Pt2NdB2C in I4/mmm, no. 139 / r²SCAN+rVV10 / enthalpy of formation: -0.7 eV per atom
GaSrSi in Pmmm, no. 47 / DFT (r2SCAN) / enthalpy of formation: -0.6 eV per atom
ReLi2Na3O6 in C2/m, no. 12 / DFT (r2SCAN) / enthalpy of formation: -2.0 eV per atom
HgMgLi in I4mm, no. 107 / DFT (r2SCAN) / enthalpy of formation: -0.3 eV per atom
Ge2TeSe in R3m, no. 160 / r²SCAN+rVV10 / enthalpy of formation: -0.1 eV per atom
NaWO3(OH)·H2O in P21, no. 4 / r²SCAN+rVV10 / enthalpy of formation: -1.8 eV per atom
AlPdMg in Cmcm, no. 63 / DFT (r2SCAN) / enthalpy of formation: -0.6 eV per atom
AlRbSi2O6 in P21, no. 4 / DFT (r2SCAN) / enthalpy of formation: -3.0 eV per atom